Simulation summary

surface reaction Rh(CF$_3$C(O)CC(CF$_3$)O)(CO)$_2$* = Rh(CO)$_2$* + CF$_3$C(O)CC(CF$_3$)O* at Rh(111) | rev-vdW-DF2 (remark: the saddle has no imaginary mode on a rigid slab; the barrier may be far too high, as the path may not begin at the reactant's lowest pose) | d$_{TS}$(Rh-O), breaking bond 2.31 Å